## Co_Si at the coherent C54-TiSi2(001)/O-terminated SiO2(0001) (α-quartz) interface, ground-state site, one solute per 0.59 nm², 1:1 surface-cell ratio, relative rotation 0.1°, SiO2 under -2.9% and -3.4% strain, lattice constants a < b < c
r2SCAN results
remark: an idealized interface, with no sites tried inside the SiO2
closest Co-Si separation at the solute atom: 2.15 Å
closest Co-Ti separation at the solute atom: 2.47 Å
net Bader charge of the Co solute: -0.73 e
Hirshfeld spin moment of the Co solute: 0.00 Bohr magnetons
cobalt solute atomic volume from Voronoi analysis: 13.5 Å^3

## Co substituting for Ni at the Σ11 (113)[1-10] symmetric tilt grain boundary in fluorite NiSi2, most stable site, one solute atom per 0.72 nm²
r2SCAN results
closest Co-Si separation at the solute atom: 2.30 Å
net Bader charge of the Co solute: -0.99 e
cobalt solute atomic volume from Voronoi analysis: 10.7 Å^3